crystal	space group	system	functional	remark	⁹¹Zr anisotropic hyperfine coupling constant b (A∥ = a + 2b) [MHz]
monoclinic ZrO2	P21/c	F on O's site next to Mg on Zr's site, charge 0, spin 1/2, on the O site with 3 Zr at a mean 2.09 Å, about C1 symmetry, nucleus: Zr with 7 O at 2.03 to 2.26 Å, 2.2 Å from the atom with the most spin	r2SCAN on HSE06 geometries	this charge is never the stable one; the isotropic part lacks core polarization; in a test radical the isotropic part was over 25% off the all-electron value	0.57